Simulation summary

a shorted capacitor of polar (Pca21) ZrO2 (001) between Mo(110) electrodes, 8 cation planes thick, bcc Mo strained to fit the film, abrupt single-domain model, polarization counted from cubic fluorite, with 1 O removed for each outermost cation at its top interface, polarized away from the top interface by LDA on r²SCAN+rVV10 geometries (remark: not checked against measurements; an energy is sensitive to the k-mesh; includes any change in the interface's reconstruction) -> energy change from the stoichiometric interface (relative to O2 at 0 K, uncorrected) 4.77 eV per O removed